Computed values

When B2AsP (space group P-4m2) is calculated with HSE06, the elastic Debye temperature is 854.1 K.